1. 4H-silicon carbide (space group #186), vacancy–gallium complex (V_C–Ga_Si), 4H polytype, charge -1, on the C site with 4 Si at 1.89 Å and the Si site with 4 C at 1.89 to 1.90 Å, atom: Si with 3 C at 1.88 to 1.97 Å, 1.9 Å from the defect: PBEsol ΔSCF on r2SCAN geometries (remark: such values missed their lab check; the frozen core may make Si's shifts 10 to 20% too large) Si 2p binding energy shift with respect to the corresponding site in the pristine bulk -1.12 eV, Si 2p core-level binding energy shift relative to the average over Si sites in the perfect crystal -1.10 eV
2. Si3N4 on Si(001), Si atom (bonded to 4 Si at 2.35 to 2.38 Å; 3.8 Å from the defect's centre; 9.3 Å into the Si from the interface) at a Si vacancy (charge 0; 9.3 Å into the Si from the interface) in a stack: r2SCAN ΔSCF on HSE06 geometries (remark: atoms' shifts narrowly missed their lab check; one small model of the interface; the frozen core made Si's shifts 12% too large in test molecules) Si 2p core-level shift (CLS) referenced to the same atom in the defect-free cell -0.16 eV
3. SiO2 on the (001) surface of Si0.5Ge0.5 constrained in plane to the silicon lattice, Si atom (bonded to 3 O at 1.63 to 1.65 Å and 1 Si at 2.41 Å; 1.5 Å from the defect's centre; 1.3 Å into the amorphous SiO2 from the interface) at an O vacancy (charge 0; 2.7 Å into the amorphous SiO2 from the interface) in a stack: r2SCAN ΔSCF on HSE06 geometries (remark: atoms' shifts narrowly missed their lab check; one small model of the interface; the alloy is an ordered stand-in; the frozen core made Si's shifts 12% too large in test molecules) Si 2p core-level shift (CLS) referenced to the same atom in the defect-free cell -0.69 eV
4. bilayer of a-ZrO2 on top of a-SiO2, Si atom (bonded to 4 O at 1.59 to 1.71 Å; 2.1 Å from the defect's centre; 1.6 Å into the amorphous SiO2 from the interface) at an O vacancy (charge +2; 0.3 Å into the amorphous ZrO2 from the interface) in a stack: r2SCAN ΔSCF on HSE06 geometries (remark: atoms' shifts narrowly missed their lab check; one small model of the interface; includes a wider rearrangement of the stack; atoms move off their sites; the frozen core made Si's shifts 12% too large in test molecules) Si 2p core-level shift (CLS) referenced to the same atom in the defect-free cell 1.79 eV
5. nitrided SiO2/4H-SiC (polar faces), Si atom (bonded to 4 C at 1.86 to 1.95 Å; 2.5 Å from the defect's centre; 0.7 Å into the 4H-SiC from the interface at the Si face (0001) of 4H-SiC) at interstitial H (charge 0; spin moment 1 μB; 1.1 Å into the amorphous SiO2 from the interface at the Si face (0001) of 4H-SiC) in a stack: r2SCAN ΔSCF on HSE06 geometries (remark: atoms' shifts narrowly missed their lab check; one small model of the interface; the mean of any spin-split line; the frozen core made Si's shifts 12% too large in test molecules) Si 2p core-level shift relative to the mean binding energy inside defect-free 4H-SiC -0.05 eV
6. cubic Y2O3 (space group Ia-3), Si on Y's site next to a vacancy of O, charge +1, on the Y site with 6 O at 2.25 to 2.33 Å, atom: Si with 3 O at 1.73 to 1.74 Å, part of the defect: HSE06 ΔSCF on r2SCAN geometries (remark: such values missed their lab check; the frozen core may make Si's shifts 10 to 20% too large) Si 2p core-level shift with respect to Si_Y in the +1 charge state -1.50 eV
7. Si3N4 on the polar faces of Al0.25Ga0.75N, Si atom (bonded to 3 N at 1.73 to 1.77 Å and 1 Si at 2.64 Å; 1.3 Å from the defect's centre; 3.3 Å into the amorphous Si3N4 from the interface at the N face (000-1) of Al0.25Ga0.75N) at an N vacancy (charge -1; 4.0 Å into the amorphous Si3N4 from the interface at the N face (000-1) of Al0.25Ga0.75N) in a stack: r2SCAN ΔSCF on HSE06 geometries (remark: atoms' shifts narrowly missed their lab check; one small model of the interface; a bond of the stack has broken; the frozen core made Si's shifts 12% too large in test molecules) Si 2p core-level shift (CLS) referenced to the same atom in the defect-free cell -0.66 eV
8. rhombohedral LaAlO3 (space group R-3c), Si on Al's site next to interstitial H, charge 0, atom: Si with 6 O at 1.72 to 1.84 Å, part of the defect: HSE06 ΔSCF on r2SCAN geometries (remark: such values missed their lab check; the frozen core may make Si's shifts 10 to 20% too large) Si 2p core-level shift with respect to Si_Al in the +1 charge state -0.38 eV